Calculated properties

Te2BiAsCl2 in Cm | PET-MAD-S 1.6+D3(BJ) (machine-learned potential) | atomic volume 30.3 Å³/atom
BaAu2 in P6/mmm | DFT-r2SCAN | ΔHf -0.83 eV atom⁻¹
GeSe in Pmma | rev-vdW-DF2 | reflectance (589 nm) 26.15 % | real part of the complex refractive index at 589 nm 3.013 | extinction coefficient κ (λ = 589 nm) 0.463 | real part of the complex refractive index at 193 nm 1.186 | extinction coefficient κ (λ = 193 nm) 2.067; vs experiment: GeSe (Pnma): refractive index 4.25 (at 589 nm)
Cu2Te in P2_1/c | DFT (LDA) | calculated band gap 0.00 eV; vs experiment: Cu2Te (phase not stated): optical gap 1.08 eV
Sn5Ge3O8 in P4mm, +1.5% biaxial strain in the (001) plane, other dimensions held | rev-vdW-DF2 | calculated band gap 0.72 eV
ZnCuMo2O8 in P-1, at 8 GPa | DFT-PBEsol | magnetization M 0.06 μB/atom
InAl4NSb4 in I-4, P = 1 GPa | DFT-r2SCAN | bulk modulus K 73 GPa
Ga3BNAs3 in Cm | PET-MAD-S 1.6 (machine-learned potential) (remark: without LO-TO splitting) | highest phonon wavenumber at q = 0 (without LO–TO splitting) 771 1/cm
LaPdIn2Si in I4mm, under +5.4% shear between [001] and [100] | DFT-HSE06 | N(E) within ~0.2 eV of EF 0.223 states/eV per atom
Sr3Al2Cd4 in C2/m | BEEF-vdW | N(E) within ~0.2 eV of EF 0.508 states/eV per atom
CsPdO6Br in P312, +0.75% (11-20) biaxial strain | DD-r2SCANH | calculated lowest direct bandgap 3.863 eV
Ca8Pd5AuZn2 in Fmm2, Fmm2 site ordering, fraction of unlike pairs = 33% | SevenNet-l3i5 (machine-learned potential) | atomic volume 24.8 Å³/atom
ZrMoN2 in P4/mmm | DFT-PBEsol | atomic volume 10.8 Å³/atom
BaCaSb in P4/nmm | DFT-r2SCAN | N(E) within ~0.2 eV of EF 1.536 states/eV per atom
TlRuCrO6 in P312 | DFT-PBEsol | N(E) within ~0.4 eV of EF 0.666 states/eV per atom | spin polarization near the Fermi level 14.87 % | maximum spin magnetic moment on a single atom 1.610 μ_B
C5H5NS3 in P-1 | DFT (LDA) | electron effective mass 1.05 m0
CHN5O3 in Cc, -0.8% uniaxial strain along [001] | rVV10 | calculated lowest direct bandgap 2.996 eV
Nb3Ru4Sn in R-3m | DFT-HSE06 | atomic volume 15.6 Å³/atom
CsRbTeSe in P3m1 | DFT-HSE06 | ΔHf -1.02 eV atom⁻¹
CuCl2 in C2/m, lattice fixed to that of CuBr2 | rev-vdW-DF2 (remark: doubtful: the gap is so narrow that the bands may be crossed or inverted) | calculated band gap 0.04 eV
InLiO2 in P63/mmc | SCAN (remark: doubtful) | directional harmonic mean hole mass ⟨1/mh*⟩⁻¹ 1.793 m0
HfTiMo2O10 in P-1, ε_[001] = +1.6%, uniaxial | RS-DDH | calculated lowest direct bandgap 4.358 eV
Cu3SbTe4 in P-43m | DFT-r2SCAN | reflectance (589 nm) 37.17 % | real part of the complex refractive index at 589 nm 2.880 | extinction coefficient κ (λ = 589 nm) 1.811 | real part of the complex refractive index at 193 nm 1.327 | extinction coefficient κ (λ = 193 nm) 1.885
TaNb3AsP3 in Cm, -4.5% (001) biaxial strain | PET-MAD-S 1.6 (machine-learned potential) | total energy per atom referenced to zero strain 65.75 meV/atom | mean biaxial stress (tension positive) -15.46 GPa